First-principles data

PdPtGeSi (space group Pm, #6) by PET-OMat-S (machine-learned potential) -> formation energy from the elements -0.54 eV per atom